DFT results

r²SCAN+rVV10 with HSE06 band edges predicts that SnO(001) deposited on InGaAs2(001) [zincblende (100)] has a ΔEv (SnO relative to InGaAs2) of -0.280 eV and a ΔEc (SnO relative to InGaAs2) of -0.597 eV.
r²SCAN+rVV10 with HSE06 band edges predicts that cubic CdSe(110) deposited on CsAuCl3(112) has a ΔEv (CdSe relative to CsAuCl3) of 0.573 eV and a ΔEc (CdSe relative to CsAuCl3) of 1.12 eV.
r²SCAN+rVV10 with HSE06 band edges gives Fm-3m RbCl(110) on C2/c SrGa4O7(001) a ΔEv (RbCl relative to SrGa4O7) of -0.389 eV and a ΔEc (RbCl relative to SrGa4O7) of 1.53 eV.
r²SCAN+rVV10 with HSE06 band edges predicts that BaSiO3(001) deposited on hexagonal CdSe(10-10) has a ΔEv (BaSiO3 relative to CdSe) of -1.30 eV and a ΔEc (BaSiO3 relative to CdSe) of 3.71 eV.
r²SCAN+rVV10 with HSE06 band edges gives K2O(111) deposited on ε-GaSe(0001) a ΔEv (K2O relative to GaSe) of 0.891 eV and a ΔEc (K2O relative to GaSe) of 2.33 eV.
r²SCAN+rVV10 with HSE06 band edges gives Bi2Se3(0001) deposited on NaAlF4(010) a ΔEv (Bi2Se3 relative to NaAlF4) of 4.07 eV and a ΔEc (Bi2Se3 relative to NaAlF4) of -5.00 eV.
r²SCAN+rVV10 with HSE06 band edges predicts that BeSiN2(010) deposited on MgSb2O6(101) has a ΔEv (BeSiN2 relative to MgSb2O6) of 0.524 eV and a ΔEc (BeSiN2 relative to MgSb2O6) of 3.75 eV.
r²SCAN+rVV10 with HSE06 band edges predicts that Fm-3m Li2O(111) on R-3m Sb2Te3(0001) has a ΔEv (Li2O relative to Sb2Te3) of -0.744 eV and a ΔEc (Li2O relative to Sb2Te3) of 5.71 eV.
r²SCAN+rVV10 with HSE06 band edges gives P4mm BaTiO3(100) on Pm-3m KZnF3(100) a ΔEv (BaTiO3 relative to KZnF3) of 2.01 eV and a ΔEc (BaTiO3 relative to KZnF3) of -1.08 eV.
r²SCAN+rVV10 with HSE06 band edges predicts that I4/mmm Rb2HgO2(101) on F-43m GaP(100), fit 2 has a ΔEv (Rb2HgO2 relative to GaP) of -1.97 eV and a ΔEc (Rb2HgO2 relative to GaP) of -0.792 eV.
r²SCAN+rVV10 with HSE06 band edges gives ZnAl2O4(110) deposited on cubic GaN(110) a ΔEv (ZnAl2O4 relative to GaN) of -1.51 eV and a ΔEc (ZnAl2O4 relative to GaN) of 1.52 eV.
r²SCAN+rVV10 with HSE06 band edges predicts that Pm-3m KMgF3(100) on I4/mmm Sr2ZnN2(001) has a ΔEv (KMgF3 relative to Sr2ZnN2) of -5.87 eV and a ΔEc (KMgF3 relative to Sr2ZnN2) of 2.30 eV.
r²SCAN+rVV10 with HSE06 band edges predicts that R-3m TlBiS2(0001) on Fm-3m Rb2TeCl6(111) has a ΔEv (TlBiS2 relative to Rb2TeCl6) of 2.38 eV and a ΔEc (TlBiS2 relative to Rb2TeCl6) of -0.296 eV.
r²SCAN+rVV10 with HSE06 band edges gives CdTe(100) deposited on HgCdTe2(001) [zincblende (100)] a ΔEv (CdTe relative to HgCdTe2) of -0.210 eV and a ΔEc (CdTe relative to HgCdTe2) of 0.649 eV.
r²SCAN+rVV10 with HSE06 band edges predicts that Hf2N2S(0001) deposited on YVO4(100) has a ΔEv (Hf2N2S relative to YVO4) of 3.11 eV and a ΔEc (Hf2N2S relative to YVO4) of 0.406 eV.
r²SCAN+rVV10 with HSE06 band edges predicts that tetragonal GeO2(100) deposited on TiS2(0001) has a ΔEv (GeO2 relative to TiS2) of -2.95 eV and a ΔEc (GeO2 relative to TiS2) of 0.187 eV.
r²SCAN+rVV10 with HSE06 band edges gives AlInP2(100) [zincblende (110)] deposited on SrMg2As2(0001) a ΔEv (AlInP2 relative to SrMg2As2) of -0.180 eV and a ΔEc (AlInP2 relative to SrMg2As2) of 0.149 eV.
r²SCAN+rVV10 with HSE06 band edges gives BaWO4(112) deposited on Si(100), coincidence cell 3 a ΔEv (BaWO4 relative to Si) of -4.78 eV and a ΔEc (BaWO4 relative to Si) of 0.321 eV.
r²SCAN+rVV10 with HSE06 band edges predicts that F-43m ScPtSb(110) on I-42d ZnSnSb2(101), fit 3 has a ΔEv (ScPtSb relative to ZnSnSb2) of -0.0115 eV and a ΔEc (ScPtSb relative to ZnSnSb2) of 0.403 eV.
r²SCAN+rVV10 with HSE06 band edges predicts that Fm-3m Mg2Si(111) on C2/c BiO2(111) has a ΔEv (Mg2Si relative to BiO2) of 2.19 eV and a ΔEc (Mg2Si relative to BiO2) of 0.414 eV.
r²SCAN+rVV10 with HSE06 band edges gives Mg2NF(101) deposited on ZrOS(110), coincidence cell 2 a ΔEv (Mg2NF relative to ZrOS) of 0.923 eV and a ΔEc (Mg2NF relative to ZrOS) of 1.11 eV.
r²SCAN+rVV10 with HSE06 band edges gives P21/c La2Si2O7(001) on F-43m AlAs(100), fit 2 a ΔEv (La2Si2O7 relative to AlAs) of -3.77 eV and a ΔEc (La2Si2O7 relative to AlAs) of 1.20 eV.
r²SCAN+rVV10 with HSE06 band edges gives BiSe2(10-1) deposited on CaAgP(10-10) a ΔEv (BiSe2 relative to CaAgP) of -0.964 eV and a ΔEc (BiSe2 relative to CaAgP) of -0.162 eV.
r²SCAN+rVV10 with HSE06 band edges gives Fm-3m K2SiF6(110) on Pnma YScO3(001) a ΔEv (K2SiF6 relative to YScO3) of -5.00 eV and a ΔEc (K2SiF6 relative to YScO3) of -1.10 eV.
r²SCAN+rVV10 with HSE06 band edges predicts that R-3m Sb2Te3(0001) on R-3c Al2O3(0001) has a ΔEv (Sb2Te3 relative to Al2O3) of 2.23 eV and a ΔEc (Sb2Te3 relative to Al2O3) of -5.75 eV.
r²SCAN+rVV10 with HSE06 band edges gives Fm-3m HfO2(111) on Cmce LaOS(110) a ΔEv (HfO2 relative to LaOS) of -3.04 eV and a ΔEc (HfO2 relative to LaOS) of -0.124 eV.
r²SCAN+rVV10 with HSE06 band edges gives Si(100) deposited on hexagonal GaN(11-20) a ΔEv (Si relative to GaN) of 2.13 eV and a ΔEc (Si relative to GaN) of 0.0438 eV. When the interface of GaN with Si is measured, the valence band offset is 1.8 eV (in size) and the conduction band offset is 0.5 eV (in size).
r²SCAN+rVV10 with HSE06 band edges gives P21/c LaTaO4(001) on F-43m CdSe(110) a ΔEv (LaTaO4 relative to CdSe) of -1.88 eV and a ΔEc (LaTaO4 relative to CdSe) of 1.73 eV.
r²SCAN+rVV10 with HSE06 band edges predicts that PbSe(111) deposited on GeSb2Te4(0001) has a ΔEv (PbSe relative to GeSb2Te4) of 0.391 eV and a ΔEc (PbSe relative to GeSb2Te4) of 0.474 eV.
r²SCAN+rVV10 with HSE06 band edges predicts that Tb2O2Te(101) deposited on BaSe3(100) (remark: 4f levels left out) has a ΔEv (Tb2O2Te relative to BaSe3) of 1.47 eV and a ΔEc (Tb2O2Te relative to BaSe3) of 1.38 eV.
r²SCAN+rVV10 with HSE06 band edges gives C2/m Gd3BiO3(20-1) on C2/c CaAl4O7(110) (remark: 4f levels left out) a ΔEv (Gd3BiO3 relative to CaAl4O7) of 4.76 eV and a ΔEc (Gd3BiO3 relative to CaAl4O7) of -0.501 eV.
r²SCAN+rVV10 with HSE06 band edges predicts that hexagonal CdSe(10-10) deposited on cubic GaN(100) has a ΔEv (CdSe relative to GaN) of 0.521 eV and a ΔEc (CdSe relative to GaN) of -1.03 eV.